Computed values

NbWS2Te2 (P3m1, #156) / r²SCAN (remark: doubtful) / near-Fermi-level density of states (DOS, window half-width ≈ 0.4 eV): 0.433 states/eV per atom
TiMoS2Se2 (P3m1, #156), substitutional Sb impurity at the Se site (next to 3 Ti), sublattice concentration 1/8 / rev-vdW-DF2 / near-Fermi-level density of states (DOS, window half-width ≈ 0.4 eV): 0.349 states/eV per atom
Ag5In3 (P-3m1, #164) / GGA-PBE / near-Fermi-level density of states (DOS, window half-width ≈ 0.4 eV): 0.325 states/eV per atom
NiAs-type NiTe, substitutional Ga impurity at the Ni site, 1-in-16 doping, with +0.5% equibiaxial strain parallel to (0001) / r²SCAN / near-Fermi-level density of states (DOS, window half-width ≈ 0.4 eV): 0.618 states/eV per atom
RhCo (P-6m2, #187), biaxially strained by +2% in the (0001) plane / r²SCAN / near-Fermi-level density of states (DOS, window half-width ≈ 0.4 eV): 0.838 states/eV per atom / spin polarisation of the electronic states near the Fermi level: -45.33 % / maximum spin magnetic moment on a single atom: 2.193 Bohr magnetons
AgAl6 (R-3), Cd substituting for Ag, 1 in 4 / GGA-PBE / near-Fermi-level density of states (DOS, window half-width ≈ 0.4 eV): 0.385 states/eV per atom
PdSe2 (Pa-3, #205), substitutional I impurity at the Se site, sublattice concentration 1/16 / SCAN / near-Fermi-level density of states (DOS, window half-width ≈ 0.4 eV): 0.547 states/eV per atom
ordered Sn0.5Ge0.5 (Imm2, #44), substitutional As impurity at the Ge site (site 3 of 5), sublattice concentration 1/15 / r²SCAN / near-Fermi-level density of states (DOS, window half-width ≈ 0.4 eV): 0.129 states/eV per atom